Computed values

| formula | space group | system | theory | surface energy σ [J m-2] |
|---|---|---|---|---|
| TlHClF | Ima2 | (301) surface | r2SCAN+rVV10 | 0.3 |
| Mg6GeO8 | Fm-3m | (211) surface | r2SCAN | 2.2 |
| Sm2Ga2Te | R-3m | (01-18) surface | r2SCAN+rVV10 | 1.2 |
| strontium scandate (SrSc2O4) | Cmcm | (130) surface | r2SCAN | 0.9 |
| Ag3TaSe4 | P-43m | (100) surface | r2SCAN+rVV10 | 0.4 |
| V4Si2C | Pbam | (121) surface | r2SCAN | 2.8 |
| Y2Zr2N3 | C2/m | (31-1) surface | r2SCAN | 1.3 |
| Y2Fe12Co5 | R-3m | (10-10) surface | r2SCAN | 2.2 |